According to GGA-PBEsol, cubic Al1 Co3 (space group Fm-3m, cubic) (remark: without LO-TO splitting) has a highest zone-center phonon frequency of 360 cm⁻¹. According to PET-OMAD-S (machine-learned potential), Zn4STe3 (space group R3m) (remark: without LO-TO splitting) has a highest zone-center phonon frequency of 300 cm⁻¹. According to PET-OMat-S+D3(BJ) (machine-learned potential), tetragonal Br2 Cd1 Cl2 Cs2 (space group I4/mmm, tetragonal) (remark: without LO-TO splitting) has a highest zone-center phonon frequency of 208 cm⁻¹. According to HSE, GaAl3P3Sb (space group Cm) (-3% uniaxial strain along [010], other dimensions held) (remark: without LO-TO splitting) has a highest zone-center phonon frequency of 441 cm⁻¹.